First-principles data

| Formula | Space group | Case | Theory | Mean nearest-neighbour distance [Å] | Height difference between the highest and lowest nuclei in the film [Å] | Minimum atomic pair distance r_min [Å] |
|---|---|---|---|---|---|---|
| rock-salt GeC | Fm3̄m, no. 225 | (001) surface, 4.3 Å film | GGA-PBEsol | 2.094 | 2.113 | 2.094 |